Calculations on ZnAlSbTe in R3m with GGA-PBEsol yield a mean atomic volume of 28.6 Å^3/atom.